DFT results

Compound; Space group; System; Method; Remark; Result
Li2YO6I; R-3; at 8 GPa; vdW-DF-C09; -; volume per atom 11.1 Å^3/atom
ScKTe2; R3m; -; revTPSS; -; calculated electronic band gap 1.07 eV
PtSe2I6; P-1; -; PET-OMat-S+D3(BJ) (machine-learned potential); -; "Hill-averaged shear modulus GH 9.83 GPa; VRH Young's modulus 24.57 GPa; VRH Poisson's ratio 0.250"
CuPdMnGe2; I-4m2, tetragonal; -; WC; -; total magnetic moment per atom 0.73 μ_B/atom
CuRh2Ir2; Cm, monoclinic; under 20 GPa pressure; r2SCAN meta-GGA; -; frequency of the lowest Γ-point optical mode (negative values denote imaginary frequencies) 159.8 cm^-1
Mo2WTaN4; P-3m1, trigonal; -; r2SCAN meta-GGA; -; volume per atom 10.2 Å^3/atom
ordered Mg1.5Hg0.5MnS3; P3m1, trigonal; -; GGA-PBEsol; not the ground state; ΔHf -0.87 eV/atom
Sr2H4SeS3; Cm; -3% uniaxial strain along [001], other dimensions held; r²SCAN+D3(BJ); without LO-TO splitting; maximum zone-center phonon frequency (no LO-TO splitting) 2684 cm^-1
Pd3Ca2Si; R-3m, rhombohedral; +1% equibiaxial strain in (11-20); PET-OMat-S (machine-learned potential); -; frequency of the lowest Γ-point optical mode (negative values denote imaginary frequencies) 80.94 cm^-1
AlB2-type TaB2; P6/mmm; -; GGA-PBEsol; -; "DOS near EF (about ±0.4 eV) 0.326 states/eV per atom; direction-averaged ωp 9.266 eV; Drude ħω_p (ab-plane component) 9.149 eV; ħω_p,c 9.495 eV; ⟨ρλ⟩ (orientational average) 5.657 10⁻¹⁶ Ω m²; product of resistivity and electron mean free path in the ab plane 5.731 10⁻¹⁶ Ω m²"
Mg2NF; R-3m, rhombohedral; -; HSE06 hybrid DFT; -; calculated electronic band gap 2.02 eV
YBa2AsO6; Fm-3m, cubic; -; MS2; -; calculated minimum direct energy gap 4.033 eV